Simulation summary

With r2SCAN, we obtain for Bi2Pd3 (Ibam, No. 72) a ΔHf of -0.26 eV atom⁻¹.
Calculations on InGa3N4 (Cm) with HSE06 yield a ΔHf of -0.35 eV atom⁻¹.
Calculations on La3AsS6 (Cmc21) with r²SCAN+rVV10 yield a ΔHf of -1.90 eV atom⁻¹.
Calculations on Co3Y (Cmcm, No. 63) with r2SCAN yield a ΔHf of -0.09 eV atom⁻¹.
Calculations on Sn2HgMgP4 (I-4, No. 82) with r2SCAN yield a ΔHf of -0.21 eV atom⁻¹.
Calculations on TaCoGe (Pnma) with r2SCAN yield a ΔHf of -0.36 eV atom⁻¹.
Calculations on CuGe2As3 (Cc, No. 9) with r2SCAN yield a ΔHf of -0.06 eV atom⁻¹.
With r²SCAN+rVV10, we obtain for LaTe2 (Pma2) a ΔHf of -1.64 eV atom⁻¹.
With optB86b-vdW, we obtain for Mo5Ta3 (Immm, No. 71) a ΔHf of -0.18 eV atom⁻¹.
With r2SCAN, we obtain for Rh2MgS4 (Fd-3m, No. 227) a ΔHf of -0.90 eV atom⁻¹.
With r2SCAN, we obtain for Co2ScB2 (I4/mmm, No. 139) a ΔHf of -0.56 eV atom⁻¹.
Calculations on AlCdSbTe (Pmn2_1, No. 31) with r2SCAN yield a ΔHf of -0.41 eV atom⁻¹.
With revTPSS, we obtain for AlCoSc4 (F-43m, No. 216) a ΔHf of -0.31 eV atom⁻¹.
Calculations on Pd2Ta3 (I4/mmm, No. 139) with r²SCAN+rVV10 yield a ΔHf of -0.31 eV atom⁻¹.
Calculations on antiperovskite Mg3AsN (Pm-3m, No. 221) with HSEsol yield a ΔHf of -0.87 eV atom⁻¹.
Calculations on BeCdS2 (Pna2_1, No. 33) with r2SCAN yield a ΔHf of -0.99 eV atom⁻¹.